Relaxed structures from a DFT study of these cases:
- interstitial O in VSi2 (P6222)
- a neutral Si vacancy in VSi2 (P6222)
- O trapped at a vacancy of Si in VSi2 (P6222)
- a neutral V vacancy in VSi2 (P6222)
- O trapped at a vacancy of V in VSi2 (P6222)
- O migration by the interstitial mechanism in VSi2 (P6222)

They can include metastable forms, forms that only their symmetry keeps from distorting, and reference structures, such as a clean host or a free molecule. Many lattices were held, and may come from another functional. Learned potentials proposed many of the starting structures, and made any amorphous part.

A supercell (1 O, 108 Si and 53 V atoms), relaxed in r2SCAN:
162
Lattice="0 0 12.6569 13.5951 0 0 -6.7976 11.7737 0" pbc="T T T"
Si 1.213 0.656 0.981
V 3.395 1.972 1.04
V 10.204 5.868 1.049
Si 7.963 7.194 1.043
Si -3.422 8.477 1.034
Si 5.63 8.476 1.041
V 7.927 9.751 0.969
Si 5.617 0.631 1.051
Si 10.166 0.633 1.056
V -1.085 1.934 1.099
V 7.93 1.958 1.051
Si 1.176 3.277 1.065
Si 5.686 3.282 1.054
Si 10.235 3.276 1.056
Si -1.15 4.554 1.061
Si 3.374 4.563 1.056
Si 7.904 4.553 1.051
V 1.133 5.892 1.058
V 5.661 5.882 1.053
Si -1.105 7.201 1.053
Si 3.423 7.21 1.056
Si 1.096 8.491 1.059
V -1.156 9.81 1.065
V 3.394 9.813 1.054
Si -3.493 11.126 1.114
Si 1.155 11.136 1.055
Si 5.72 11.15 1.052
Si 4.502 1.271 3.146
Si -4.491 9.084 3.134
Si 6.67 10.345 3.085
V 6.779 -0.001 3.165
Si 0.018 1.288 3.226
Si 9.059 1.275 3.162
Si 2.27 2.648 3.183
Si 6.783 2.637 3.157
Si 11.327 2.648 3.171
V 0.008 3.942 3.171
V 4.534 3.928 3.17
V 9.065 3.919 3.162
Si -2.265 5.195 3.165
Si 2.267 5.188 3.169
Si 6.799 5.193 3.16
Si -0.002 6.575 3.168
Si 4.531 6.564 3.164
Si 9.066 6.57 3.158
V -2.262 7.835 3.156
V 2.26 7.845 3.164
V 6.81 7.841 3.153
Si -0.016 9.133 3.17
Si 4.482 9.094 3.17
Si -2.298 10.499 3.183
Si 2.255 10.499 3.167
V 4.515 11.772 3.16
O -5.736 11.581 3.386
Si 3.333 0.651 5.246
Si -5.572 11.203 5.2
Si 7.953 0.637 5.273
Si 12.509 0.621 5.274
V 5.641 1.962 5.262
V 10.193 1.959 5.274
Si -1.161 3.292 5.281
Si 3.363 3.292 5.279
Si 7.896 3.284 5.269
Si 1.161 4.58 5.282
Si 5.69 4.57 5.272
Si 10.22 4.56 5.272
V -1.139 5.89 5.273
V 3.405 5.9 5.277
V 7.929 5.882 5.27
Si -3.435 7.214 5.27
Si 1.102 7.218 5.277
Si 5.646 7.22 5.267
Si -1.115 8.491 5.273
Si 3.422 8.488 5.283
Si 7.962 8.537 5.254
V -3.4 9.804 5.29
V 1.128 9.813 5.278
V 5.67 9.815 5.265
Si -1.178 11.137 5.277
Si 3.369 11.136 5.274
V 1.124 2.036 5.357
Si 1.105 0.63 7.388
Si 5.628 0.644 7.384
Si 10.166 0.637 7.383
V -1.131 1.965 7.382
V 3.403 1.97 7.395
V 7.926 1.962 7.381
Si 1.166 3.309 7.404
Si 5.689 3.286 7.38
Si 10.225 3.285 7.382
Si -1.162 4.569 7.388
Si 3.376 4.575 7.386
Si 7.903 4.563 7.38
V 1.134 5.901 7.393
V 5.666 5.89 7.38
V 10.196 5.884 7.379
Si -1.106 7.213 7.385
Si 3.429 7.216 7.388
Si 7.958 7.218 7.367
Si -3.431 8.492 7.385
Si 1.102 8.492 7.386
Si 5.636 8.495 7.378
V -5.667 9.818 7.395
V -1.135 9.815 7.385
V 3.398 9.816 7.386
Si -3.372 11.149 7.379
Si 1.158 11.139 7.383
Si 5.701 11.134 7.378
V 2.269 0.003 9.493
V 6.796 0 9.494
V 11.328 0.001 9.491
Si 0.001 1.274 9.484
Si 4.529 1.274 9.498
Si 9.064 1.275 9.493
Si 6.795 2.646 9.489
Si 11.329 2.646 9.495
Si 2.27 2.651 9.491
V -0.003 3.929 9.497
V 4.534 3.926 9.495
V 9.063 3.922 9.492
Si -2.266 5.199 9.493
Si 2.266 5.203 9.497
Si 6.796 5.196 9.487
Si -0.004 6.578 9.496
Si 4.532 6.574 9.492
Si 9.061 6.572 9.482
V -2.266 7.85 9.489
V 6.797 7.849 9.484
V 2.265 7.852 9.495
Si -4.529 9.129 9.487
Si -0.004 9.128 9.496
Si 4.53 9.129 9.492
Si -2.269 10.501 9.488
Si 2.263 10.5 9.495
Si 6.793 10.497 9.487
Si 3.43 0.623 11.61
Si 7.956 0.634 11.602
Si 12.499 0.645 11.603
V 1.133 1.971 11.572
V 5.663 1.958 11.601
V 10.2 1.956 11.605
Si -1.15 3.271 11.612
Si 3.369 3.285 11.595
Si 7.903 3.278 11.601
Si 1.161 4.566 11.608
Si 5.695 4.56 11.599
Si 10.229 4.55 11.6
V -1.131 5.879 11.604
V 3.401 5.89 11.603
V 7.934 5.871 11.591
Si -3.421 7.193 11.593
Si 1.105 7.212 11.605
Si 5.64 7.204 11.594
Si -1.11 8.488 11.603
Si 3.428 8.488 11.604
Si 7.965 8.465 11.58
V -3.397 9.808 11.591
V 1.129 9.81 11.604
V 5.67 9.811 11.603
Si -5.69 11.131 11.572
Si -1.17 11.129 11.603
Si 3.373 11.136 11.603
